GaMoO3 (C2/m) by r2SCAN+U => volume 12.0 Å³ per atom
Zn3MnTe4 (P-43m) by hybrid DFT (HSE06) => narrowing of the HSE06 gap on aligning the spins 0.31 eV, HSE06 gap with parallel spins 2.05 eV
trigonal Ba<sub>3</sub>MgTaNbO<sub>9</sub> (#156) by DFT (r2SCAN) => net moment 0.00 μB per atom
hexagonal Zr<sub>6</sub>RuAs<sub>2</sub> (#189) by DFT (r2SCAN) => calculated band gap 0.00 eV
KVO2 (I-42d) by DFT (r2SCAN) => density 3.27 g/cm³, energy above competing phases 98 meV/atom, cohesive energy 5.04 eV/atom, states at Fermi level 0.02 per eV per atom
Cs2PtCl5 (P4/mmm, #123) by DFT (r2SCAN) => volume 33.6 Å³ per atom
cubic cadmium(II) telluride by DFT (PBEsol) => change of the gap with temperature near 300 K at a fixed lattice -0.163 meV/K, electronic permittivity in PBEsol 9.2, static permittivity in PBEsol 12.4, mean energy of the polar phonons in PBEsol 20 meV [expt.: electronic permittivity 7.1 (zincblende, 300 K), static permittivity 10.4 (single crystal, 293 K, polished on pitch, infrared reflectivity)]
Sc7Sn2B10 (P-6m2) by DFT (PBE) => energy of formation -0.77 eV per atom
RbCrMo2O8 (P-3m1) by DFT (r2SCAN) => calculated band gap 2.45 eV
Li2MnOS (Imma) by DFT (r2SCAN) => density 3.16 g/cm³, energy above competing phases 17 meV/atom, cohesive energy 4.09 eV/atom
monoclinic Na<sub>2</sub>NiF<sub>4</sub> (#8) by r2SCAN+rVV10 => volume 12.6 Å³ per atom
tetragonal TaMnCo<sub>2</sub>Sb<sub>2</sub> (#122) by DFT (PBE) => energy of formation -0.21 eV per atom